We ran PBEsol on r2SCAN geometries on W_i diffusion in orthorhombic Mo2C (Pbcn) (a < c < b) (remark: not checked against measurements) and found that its energy of the true interstitial above the lowest form, where it takes a host atom's site is 0.30 eV.